Cl-terminated Si(111) (one Cl per surface Si atom), one impact of a neutral 50 eV Ar atom, incidence normal to the surface, impact site 0.1 Å from the uppermost Si atom, passing 0.10 Å from Cl sitting 2.1 Å above the top and 0.10 Å from Si sitting at the top, target at 0 K, taken at the strongest force on the projectile by r2SCAN molecular dynamics (remark: one trajectory, not a mean) -> total force on the impinging particle 79.8 eV/Å, projectile–nearest Cl distance 1.34 Å, kinetic energy of the projectile 12.19 eV
4H-silicon carbide, nearest-neighbor Ga_Si–Hᵢ pair, 4H polytype, charge -1, spin 1/2, on the quasi-cubic site of Si, about Cs symmetry, nucleus: Ga with 4 C at 1.99 to 2.01 Å, part of the defect, 2.42 Å from the atom with the most spin by DD-PBE0 on HSE06 geometries (remark: this charge is never the stable one) -> ⁶⁹Ga quadrupolar coupling constant CQ -3.55 MHz, Voronoi spin population of the atom 0.009 electrons
amorphous gallium zinc oxide with an atomic Ga:Zn ratio of 5:1, O atom (bonded to 4 Ga; 2.91 Å from the defect) at an O vacancy holding one H (charge +1; as H on metal; the missing O was bonded to 3 Ga; nearest metals Ga at 1.7 Å, Ga at 2.7 Å, Ga at 2.8 Å, Ga at 3.1 Å and Ga at 3.4 Å) by r²SCAN (remark: not checked against measurements; a learned potential made the glass; without the cell's charged background, about 0.2 eV higher per unit of positive charge; with the core hole its sign may differ) -> initial-state O 1s core-level shift (CLS) from the mean O binding energy in the defect-free film 0.53 eV, O 1s BE shift (initial state only, same atom, defective minus pristine) -0.32 eV
2H-aluminum nitride, point defect Br_N, charge state +2 by HSE06 (partly with r2SCAN force constants) + T-matrix (remark: not checked against measurements; the defect's scattering is probably a little low; a charged defect's resonance can depend on the cell's size) -> first (lowest) phonon-scattering resonance frequency, from phase shifts, whether sharp or broad 4.3 THz
HZO (space group Pc), point defect Mn_Hf, polar orthorhombic phase, Hf and Zr in alternate (001) planes, charge +1, spin 2, about C1 symmetry, nucleus: O with 1 Mn at 1.90 Å, 1 Hf at 2.10 Å and 1 Zr at 2.26 Å, 1.9 Å from the atom with the most spin by PBEsol on HSE06 geometries (remark: a state with opposed spins is lower; the ground state is unsure) -> ¹⁷O A_iso -4.14 MHz, axial component of the ¹⁷O hyperfine tensor, (A∥ − A_iso)/2 -10.2 MHz, ¹⁷O quadrupole coupling constant -3.07 MHz, Voronoi spin population of the atom 0.249 electrons
(101) α-cristobalite SiO₂ bearing 4.9 Si-H bonds per nm², etch step (*O)3SiH + H2O(g) → (*O)2SiH(OH) + *OH (H2O breaking the Si-O back bond), in-plane cell area of 1.63 nm² by HSE06-D3(BJ)//r2SCAN+rVV10 with a ωB97M-V cluster correction (remark: not checked against measurements) -> initial-state adsorption energy Ead (negative for binding) -0.22 eV, reaction energy from separated reactants to product 0.51 eV
clean InP(110) surface, O atom (bonded to Ru, and to In of the surface; one of 2 alike) of intact adsorbed RuO4, areal coverage of 0.68 per square nanometer by r2SCAN+rVV10 (remark: partly dissociated, with a bond stretched by over 18%; at best metastable, as a reacted form is lower) -> bond distance R(O–Ru) 1.74 Å, O–In bond length to the surface 2.23 Å, height h above the top non-H atom of the adsorbate-free slab 1.6 Å
platinum dialuminide (space group Fm-3m), randomly distributed substitutional Pt on Al sites, concentration 9% on the aluminum sublattice, 5.8 per 100 sites overall by LDA on PBEsol geometries -> electronic density of states at the Fermi energy, N(EF) 0.42 states/(eV atom)
the reaction Ir(MeCp)(cod)* → Ir(cyclo[C(CH2)CHCHCHCH])(cod)* + H* on Ir(100), cod: 1,5-cyclooctadiene by optB88-vdW//rev-vdW-DF2 (remark: the same calculation in rev-vdW-DF2 missed its lab check) -> activation energy from the adsorbed reactant 0.61 eV, transition-state energy referenced to the vapour-phase reactant -1.10 eV
m-hafnia, nearest-neighbor C_O–Mg_Hf pair, charge -1, spin 1/2, on the O site with 3 Hf at a mean 2.08 Å, about C1 symmetry, nucleus: O with 4 Hf at 2.11 to 2.28 Å, 2.54 Å from the atom with the most spin by PBEsol on HSE06 geometries (remark: this charge is never the stable one) -> ¹⁷O A_iso -12.3 MHz, axial component of the ¹⁷O hyperfine tensor, (A∥ − A_iso)/2 -4.60 MHz, Voronoi spin population of the atom 0.035 electrons
amorphous In-Zn oxide (In:Zn = 5:1), O atom (bonded to 4 In; 3.86 Å from the defect) at interstitial H (charge +1; as a hydroxyl; nearest metals Zn at 2.4 Å, In at 2.6 Å, Zn at 2.7 Å, In at 2.7 Å and In at 2.8 Å) by r²SCAN (remark: such values missed their lab check; a learned potential made the glass) -> ¹⁷O QCC (C_Q) 1.12 MHz, quadrupolar asymmetry 0.75
copper (space group Fm-3m), cobalt impurity atom on the (111) facet, stepped (557) surface, no reconstruction, close-packed A steps, one topmost-layer Cu in the middle of the 12.4 Å wide terrace replaced by Co every 7.6 Å along the step direction by GGA-PBEsol -> μ(Co) 1.4 μB
Ga at the Cu(111)/TiN(111) coincidence interface with N-terminated TiN, most compressed Cu site, solute density 1/0.66 nm⁻², coincidence cell 4:3, twist 30°, ε(TiN) = -2.4%, -2.4% by r²SCAN (remark: not checked against measurements; an idealized interface, with no sites tried inside the TiN) -> segregation energy relative to a substitutional site in bulk Cu (negative = favorable segregation) 0.13 eV
inward hopping of F at the Si termination of Mo₃Si(110), F coverage 10.3 nm⁻² (7 per cell), least strongly bound atom, lowest-energy adsorption site → lowest-energy subsurface site (depth ≤ 2.15 Å), others stay on the surface by rev-vdW-DF2 + harmonic transition-state theory (remark: not checked against measurements; metastable, as a structure with another adatom moved lies lower; the saddle leads to a state with another adatom moved) -> decadic logarithm of the 200 °C rate coefficient in s⁻¹ -41.3, decadic logarithm of the 300 °C rate coefficient in s⁻¹ -31.9, decadic logarithm of the 400 °C rate coefficient in s⁻¹ -25.4
fluorinated rutile SnO₂(110) (9.3 F/nm²), reaction Sn(dmae)2* + F* + Hdmae(g) → Sn(dmae)3* + HF(g) (dmae = 2-dimethylaminoethoxide) at a top Sn atom (originally bonded to 5 O and 1 F), cell area 1.29 nm² by r2SCAN+rVV10 (remark: not checked against measurements; a ligand is more a radical than an anion; a state may be metastable; crowded by its periodic images; its electronic state is in doubt; sensitive to the slab's thickness) -> reaction energy of ligand uptake -0.13 eV
glassy Ga₂O₃, Ga atom (neighbours O at 1.80, 1.83, 1.83 and 1.86 Å; nearest metal Ga at 3.00 Å), pristine structure from quench run 8 by r²SCAN (remark: not checked against measurements; a learned potential made the glass) -> initial-state Ga 1s core-level shift (CLS) from the mean Ga binding energy in the defect-free film 0.10 eV